Calculated properties

Compound  Symmetry  Case  Functional  Remark  Result  lab value
C₃H₆MoN₂O₆  P2₁/m  -  evGW0@r2SCAN  -  calculated Eg (direct) 6.072 eV  -
AgAu₃Hg₄S₄  P-1  +1.5% biaxial strain in the (100) plane  HSE06  -  calculated Eg (direct) 1.939 eV; strain energy per atom 1.224 meV per atom; mean in-plane stress σ∥ (positive = tensile) 0.511 GPa  -
SrSb₄O₆Br₂  I4/mmm  -  HSE06+D3(BJ)  -  calculated Eg (direct) 1.669 eV; direction-averaged hole mass mh (harmonic mean) 0.964 m₀  -
SiCl₂F₃At  Cmce  at 0.5 GPa  HSE06+D3  doubtful: the cell isn't fully relaxed  calculated Eg (direct) 3.514 eV; direction-averaged hole mass mh (harmonic mean) 1.237 m₀  -
Sn₄Ge₂STe₅  P3m1  -  HSE06  -  calculated Eg (direct) 0.696 eV  -
C14H24Pb2  C2/m  -  LDA  -  calculated Eg (direct) 4.267 eV  -
germanium (Ge)  P4₃2₁2  +1% biaxial strain in the (001) plane  HSE06  -  calculated Eg (direct) 0.929 eV; direction-averaged hole mass mh (harmonic mean) 0.289 m₀  unstrained Ge (diamond, Fd-3m): hole mass 0.3 m_e (300 K)
C₄H₆N₆O₃  C2/c  -  HSE06+D3(BJ)  -  calculated Eg (direct) 3.440 eV  -